{"compound": "vanadium niobium oxide VNbO₄", "space_group": "No. 119", "method": "LDA", "density of states within about 0.2 eV of the Fermi level [states/eV per atom]": 0.609, "spin polarisation near the Fermi level [%]": 90.45, "largest spin moment on one atom [μB]": 1.487}